Within rev-vdW-DF2 on r2SCAN+rVV10 geometries, one P atom on free-standing monolayer 1H-MoS₂ lacking two S atoms, one from each face and as near each other as possible (remark: barely checked against measurements) is found to have an energy released on binding the free atom at its most stable site of 4.64 eV and a relative stability vs an adatom on the pristine sheet at the deepest site (negative = more stable) of -3.69 eV. the gas-phase dissociative electron attachment e⁻ + PMe2(NEtMe) → PMe2 + NEtMe⁻ was studied in r2SCAN-D4//ωB97X-D3(BJ) (remark: not checked against measurements), where its thermochemical threshold at 0 K equals 2.08 eV. Within r2SCAN+rVV10, the band of the O-H stretch of weakly hydrogen-bonded OH bonded to Si (2 modes per cell) at the reacting site after the step O-H* + SiMe3(NMe2) → O-SiMe3* + HNMe2 on Si₀.₅Ge₀.₅(100), with OH on each dimer's Si and H on its Ge, on alternate sides of the row (lateral cell size 1.2 nm²) (remark: one random arrangement of the alloy; the product may have lower forms) is found to have a mean length of the bonds involved in the stretch of 0.964 angstrom, a Cartesian IFC between the bonded atoms in the bond direction of 48.6 eV/Å² and a H···C hydrogen-bond length of 2.44 angstrom. The band of the rock of CH3 bonded to Si (mixed with the antisymmetric Si-C stretch of CH3 bonded to Si; the 2nd highest in wavenumber of 3 such; 2 modes per cell) at the reacting site before the step O-SiMe3* + SiH(NMe2)3 → O-SiH(NMe2)2* + SiMe3(NMe2) (earlier: SiMe3(NMe2) binds at O-H and loses NMe2 as HNMe2) on (101)-oriented alpha-cristobalite SiO₂ with 4.9 Q3 Si-OH surface sites per nm² (lateral cell size 1.6 nm²) was studied in r2SCAN+rVV10 (remark: such values missed their lab check in r2SCAN+rVV10), where its intensity-weighted ⟨ν̃_harm⟩ equals 762 cm^-1 and its harmonic vibrational frequency upon H-to-D isotopic substitution equals 621 cm^-1. Within rev-vdW-DF2, H₂* → 2 H* on Al/Ni-terminated NiAl(110) with 4.3 N(CH₃)₂ per nm² preadsorbed (simulation cell of 0.94 nm² in the surface plane) (remark: not checked against measurements) is found to have a reaction energy E_rxn, non-interacting separate adsorbates of -0.76 eV. an adlayer of atomic P on Al/Ru-terminated RuAl(110) (1.01 nm² cell) was studied in RPBE//rev-vdW-DF2 (remark: not checked against measurements; at best metastable in rev-vdW-DF2; a forced packing, past saturation), where its ΔE_f per adsorbate at 17.8 nm^-2 vs. PH₃(g) and H₂(g), mean equals -0.26 eV. Within LAK on r2SCAN geometries, an O atom (bonded to 1 In and 2 Ga; 2.43 Å from the defect) at an O vacancy with one H 2.3 Å away (charge -1; as H on metal; the missing O was bonded to 2 In and 2 Ga; the metals nearest to the vacant site are In at 1.8 Å, Ga at 2.2 Å, In at 2.4 Å, Ga at 2.4 Å and In at 2.8 Å) in amorphous In-Ga-Zn oxide (In:Ga:Zn = 3:2:1) (remark: such values missed their lab check; a learned potential made the glass; metals trap two of the electrons, and in HSE06 such forms are almost never as stable as charge +1) is found to have a ¹⁷O quadrupole coupling C_Q (eQV_zz/h) of 4.16 MHz. A surface Mo atom (bonded to 10 Mo, and to Zn of the adsorbate; level with the adsorbate-free surface's top heavy atom; one of 3 alike) beside intact adsorbed ZnMe2 on pristine Mo(110) (adsorbed at an areal density of 0.89/nm²) was studied in PBEsol ΔSCF on r2SCAN+rVV10 geometries (remark: its lab check passed, but had no case like this; at best metastable, as a reacted form is lower), where its BE(Mo 3d5/2) relative to the Fermi edge with single-line experimental calibration equals 227.66 eV and its molybdenum 3d5/2 core-electron binding energy shift (ΔCEBE) from the same level in the substrate equals -0.23 eV. Within r2SCAN, interstitial Si in diamond cubic Si (Fd-3m) (net spin 1 μB at charge +1 and 0 μB at charge 0, in a metastable form at charge 0) (remark: one charge is never the lowest (negative U); one vibration describes it poorly; such values missed their lab check) is found to have a Huang–Rhys factor on the q = +1 potential energy surface, starting from the q = 0 structure of 23, an effective harmonic phonon energy of the q = +1 potential energy curve in the +1/0 configuration coordinate diagram of 18 meV, a Huang–Rhys factor on the q = 0 potential energy surface, starting from the q = +1 structure of 16, an effective harmonic phonon energy of the q = 0 potential energy curve in the +1/0 configuration coordinate diagram of 12 meV and a luminescence band width at 0 K for capture of an electron by the defect with charge +1 of 0.08 eV. An O atom (neighbours Ga at 1.91 Å (which has 4 O), Ga at 1.97 Å (4 O), Ga at 2.09 Å (5 O), Zn at 2.25 Å (4 O); 2.0 Å from the defect) at an O vacancy (charge +2; the missing O was bonded to 2 Ga and 1 Zn; nearest metals Zn at 1.9 Å, Ga at 1.9 Å, Ga at 3.0 Å, Zn at 3.3 Å and Ga at 3.5 Å) in amorphous Ga-Zn mixed oxide with a molar Ga-to-Zn ratio of 2:1 was studied in r2SCAN (remark: such values missed their lab check; a learned potential made the glass), where its ¹⁷O quadrupole coupling C_Q (eQV_zz/h) equals -3.02 MHz and its EFG tensor asymmetry equals 0.31. gaseous V(NtBu)F3 (name: (tert-butylimido)trifluorovanadium) was studied in ωB97X-D3(BJ), where its net atomic charge of vanadium in the Hirshfeld scheme equals 0.64 e, its sum of Hirshfeld atomic charges over the N-t-Bu ligand equals 0.02 e and its charge on each fluorine atom by Hirshfeld partitioning equals -0.22 e. An O atom (neighbours Zn at 1.93 Å (which has 4 O), Zn at 1.97 Å (4 O), Zn at 1.98 Å (4 O), In at 2.40 Å (5 O); 3.06 Å from the defect) at an O vacancy (charge 0; the missing O was bonded to 3 In and 1 Zn; nearest metals Zn at 1.7 Å, In at 2.0 Å, In at 2.2 Å, In at 2.8 Å and Zn at 3.0 Å) in a-In–Ga–Zn–O with cation ratio In:Ga:Zn = 5:1:3 was studied in r2SCAN with a full core hole (remark: such values missed their lab check; a learned potential made the glass; it may ionize in a larger cell), where its O K-edge XAS onset shift vs. the same atom in the defect-free structure equals -0.28 eV and its shift of the intensity-weighted mean energy of the O K-edge absorption vs. the same atom with the defect absent equals -0.03 eV. One impact of a neutral 50 eV Ar atom on monolayer graphene in vacuum (normal incidence, impact line 1.10 Å from one top C atom and 1.11 Å from another top C atom, slab at 0 K, at peak force on the projectile) was studied in PBEsol on r2SCAN geometries (remark: not checked against measurements; one trajectory, not a mean), where its system potential energy measured from that of the unperturbed target and the free projectile equals 19.45 eV. Within LAK ΔSCF on r2SCAN geometries, the nearest metal to an H on metal at an O vacancy holding two H (charge 0) in a-In–Ga–Zn–O with cation ratio In:Ga:Zn = 3:1:2 (remark: not checked against measurements; a learned potential made the glass; some sites include a lasting rearrangement of the glass) is found to have a mean Zn 2p core-level binding-energy shift over 5 Zn sites (relative to the Zn mean in the defect-free film) of -0.01 eV, a min. ΔBE(Zn 2p) (5 Zn sites, vs. mean Zn BE of the defect-free film) of -0.35 eV, a Zn 2p core-level binding energy shift relative to the Zn average in the defect-free film (maximum over 5 sites where the atom is Zn) of 0.52 eV and a 1-standard-deviation spread of the Zn 2p XPS chemical shift over the 5 sites at which that atom is zinc of 0.32 eV. Within LDA on r2SCAN+rVV10 geometries, an unsupported monoclinic θ-Al₂O₃(010) film (C2/m, 10 cation layers) (HF adsorbed on both surfaces at 3 per 64 Å² each, indexed to lattice parameters 11.8, 2.9 and 5.6 Å) (remark: not checked against measurements; sensitive to the arrangement of H) is found to have an absolute vacuum-level difference between the two surfaces of 0.00 eV. A Zn atom (bonded to 4 O and 1 H; to 5 O without the defect; 1.99 Å from the defect) at an O vacancy holding two H (charge 0; as two H on metals; the missing O was bonded to 3 In and 1 Zn; nearest metals In at 2.0 Å, Zn at 2.3 Å, In at 2.5 Å, In at 2.5 Å and Zn at 2.6 Å) in amorphous In-Ga-Zn oxide (In:Ga:Zn = 2:1:3) was studied in r2SCAN (remark: not checked against measurements; a learned potential made the glass; with the core hole its sign may differ), where its initial-state ΔBE(Zn 1s) vs. the Zn mean in the defect-free film equals 0.31 eV and its initial-state chemical shift of the Zn 1s XPS binding energy from the same atom's defect-free value equals 0.51 eV. Within rev-vdW-DF2, an ordered monolayer of the phosphonic acid C6H2F5O3P (R-PO(OH)2 → RPO3H* + ½ H2, R = pentafluorophenyl) on pristine Rh(111) (1-molecule cell, 2.68 molecules/nm²) (remark: this kind of calculation missed its lab check; such changes were mostly too negative) is found to have a Φ_coated − Φ_uncoated of -0.51 eV. Within r2SCAN with semicore states, an O atom (bonded to 3 In and 1 Zn at 1.92 to 2.44 Å) in amorphous In-Zn mixed oxide with a molar In-to-Zn ratio of 5:1 (pristine structure from quench run 7) (remark: such values missed their lab check; a learned potential made the glass) is found to have a ¹⁷O quadrupole coupling C_Q (eQV_zz/h) of 2.84 MHz. O out-diffusion at the Mo/Si-terminated (110) face of tetragonal MoSi₂ (1.9 × 10¹⁴ O atoms/cm², migration from the most favorable site 2.15–4.3 Å deep to the most favorable one no deeper than 2.15 Å) was studied in rev-vdW-DF2 (remark: not checked against measurements), where its overall ΔE‡ (no ZPE correction) equals 0.81 eV, its ZPE correction to the activation energy equals -0.04 eV and its kinetic prefactor (300 °C) equals 1.1e+13 s⁻¹. The complex formed by Mg incorporated on the In sublattice and an In vacancy defect (MgIn–VIn) in bixbyite diindium trioxide (Ia3̄, #206) (at In sites with 6 O neighbors (average 2.18 Å) and 6 O neighbors (average 2.19 Å), spin moment 3 μB in the +1 charge state and 2 μB in the 0 charge state) was studied in r2SCAN (remark: the same atoms are lower as another defect; such values missed their lab check), where its relaxation energy in charge state +1, from the equilibrium geometry of charge state 0 equals 0.38 eV, its Huang–Rhys factor on the q = +1 potential energy surface, starting from the q = 0 structure equals 8.9, its effective harmonic phonon energy of the q = +1 potential energy curve in the +1/0 configuration coordinate diagram equals 28 meV, its relaxation energy in charge state 0, from the equilibrium geometry of charge state +1 equals 0.44 eV, its Huang–Rhys factor on the q = 0 potential energy surface, starting from the q = +1 structure equals 10 and its effective harmonic phonon energy of the q = 0 potential energy curve in the +1/0 configuration coordinate diagram equals 31 meV. Ni(iPr-amd)2 adsorbed on Al-terminated Ni2Al3(10-11) (iPr-amd: N,N'-diisopropylacetamidinate) was studied in optB88-vdW//rev-vdW-DF2 (remark: the same calculation in rev-vdW-DF2 missed its lab check on binding energies; some starts fell apart, so it may be short-lived), where its harmonic-oscillator adsorption free energy at 10 Pa, 200 °C equals -3.58 eV, its harmonic-oscillator adsorption free energy at 10 Pa, 300 °C equals -3.20 eV and its harmonic-oscillator adsorption free energy at 10 Pa, 400 °C equals -2.82 eV. Within HSE06 on r2SCAN geometries, an O atom (bonded to 3 In; 2.52 Å from the defect) at interstitial H (charge +1; as a hydroxyl; nearest metals In at 2.4 Å, In at 2.6 Å, In at 2.6 Å, In at 2.8 Å and In at 2.9 Å) in amorphous In-Ga mixed oxide with a molar In-to-Ga ratio of 3:1 (remark: such values missed their lab check; a learned potential made the glass) is found to have a ¹⁷O quadrupole coupling C_Q (eQV_zz/h) of 5.63 MHz. Within LAK on r2SCAN geometries, a Ga atom (bonded to 4 O; 2.68 Å from the defect) at interstitial H (charge -1; as a hydroxyl; nearest metals Ga at 2.4 Å, Ga at 2.6 Å, Ga at 2.7 Å, Ga at 2.7 Å and Ga at 2.8 Å) in amorphous In-Ga oxide (In:Ga = 1:5) (remark: such values missed their lab check; a learned potential made the glass; metals trap two of the electrons, and in HSE06 such forms are almost never as stable as charge +1) is found to have a ⁷¹Ga quadrupole coupling C_Q (eQV_zz/h) of 18.0 MHz. Within r2SCAN ΔSCF, an oxygen–yttrium divacancy (VO–VY) in C-type yttrium sesquioxide (charge -3, on the Y site with 6 O at 2.28 Å, atom: O with 3 Y at 2.13 to 2.24 Å, 2.6 Å from the defect) (remark: such values missed their lab check) is found to have an O 1s core-electron binding energy shift (ΔCEBE) relative to the pristine lattice of -1.53 eV, an initial-state term of ΔE_B(O 1s) (defective minus perfect crystal) of -1.48 eV and a final-state contribution to the O 1s core-level shift relative to the perfect crystal of -0.05 eV.